First-principles data

According to rev-vdW-DF2, Se2 Ta1 Te2 W1 (space group P6̄m2) (pressurized to 2 GPa) has a change in volume of -4.434 %.

According to PBE, Co1 Ni1 Ru1 Si6 (space group P3m1) (pressurized to 15 GPa) has a change in volume of -7.523 %.

According to PBE, As2 Ga1 In2 N1 (space group P3m1) (pressurized to 3 GPa) has a change in volume of -4.796 %.

At the PBEsol level, Al1 P3 Sc2 (space group P6̄m2) (pressurized to 2.5 GPa) shows a change in volume of -2.350 %.